{"compound": "BaLaAgS3", "space_group": "Pnma", "system": "(101) surface", "method": "r²SCAN+rVV10", "surface energy [J/m²]": 0.7}
{"compound": "Co1 Cr3 Mg2 S8", "space_group": "R3̄m", "system": "(011̄2) slab", "method": "r2SCAN", "remark": "may be polar", "surface energy [J/m²]": 0.9}
{"compound": "Fe3Al2Ge", "space_group": "P-3m1", "system": "(11-20) surface", "method": "r2SCAN", "surface energy [J/m²]": 1.5}
{"compound": "B1 La1 Pt1 Rh3", "space_group": "P6/mmm", "system": "(0001) slab", "method": "r2SCAN", "surface energy [J/m²]": 1.7}
{"compound": "Ba5 Bi2 O2", "space_group": "C2/m", "system": "(111) slab", "method": "r²SCAN+rVV10", "surface energy [J/m²]": 0.5}
{"compound": "Ga2 Se5", "space_group": "C2", "system": "(001) slab", "method": "r2SCAN", "surface energy [J/m²]": 0.1}
{"compound": "B2 Fe1 Mn1", "space_group": "Amm2", "system": "(111) slab", "method": "r2SCAN", "surface energy [J/m²]": 2.3}
{"compound": "Ti2NbTl", "space_group": "Cmcm", "system": "(100) surface", "method": "r2SCAN", "surface energy [J/m²]": 1.8}